{"compound": "otavite (CdCO3)", "space_group": "R-3c", "method": "r²SCAN0", "single-crystal elastic constant C33 [GPa]": 113, "single-crystal elastic constant C44 [GPa]": 38.6, "single-crystal elastic constant C66 [GPa]": 49.8}